Task: estimate the DFT-r2SCAN result for V_N near the SiO$_2$/GaN(1$\bar{1}$00) interface (3.3 Å from interface 1 on the GaN side, site with 4 Ga neighbors) (remark: one site in one model; one charge is only metastable; the same calculation in HSE06 missed its lab check).
Answer: E(+1/0) − E$_V$, with E$_V$ of GaN 2.39 eV and E(0/-1) − E$_V$, with E$_V$ of GaN 2.52 eV

Task: estimate the HISS result for a dangling bond on an N atom bonded to two Si and one Ga, near Si$_3$N$_4$/polar-GaN interfaces (GaN(0001)/a-Si$_3$N$_4$, Ga face, interface 1, distance 1.3 Å into a-Si$_3$N$_4$) (remark: one site in one model; the carrier is trapped on other atoms nearby; the same calculation in HSE06 missed its lab check).
Answer: E(0/-1) − E$_V$, with E$_V$ of GaN 1.47 eV

Task: estimate the DFT-HSE06 result for O on N's site with added H near the interface of Al2O3 on GaN(0001) (d = 6.2 Å into GaN, interface 2: N-polar GaN(000$\bar{1}$)/Al$_2$O$_3$) (remark: one site in one model; one charge is only metastable; the passivant doesn't stay bonded at the defect; this method missed its lab check).
Answer: E(+2/+1) − E$_V$, with E$_V$ of GaN 3.38 eV

Q: What does DFT-HSE06 give for an H interstitial near the HfO$_2$/GaN(0001) interface (0.1 Å inside GaN from interface 2, where its N face (000$\bar{1}$) meets HfO$_2$, charge +1 geometry bonded to 1 N, charge -1 geometry bonded to 2 Hf) (remark: one site in one model; this method missed its lab check)?
A: The E(+1/-1) − E$_V$, with E$_V$ of GaN is 2.91 eV, the E$_c$ − E(+1/-1), GaN is 0.30 eV, the ε(+1/-1) − E$_{VBM}$, a-HfO$_2$ is 3.60 eV and the (+1/-1) charge transition level below the CBM of amorphous HfO$_2$ is 1.95 eV.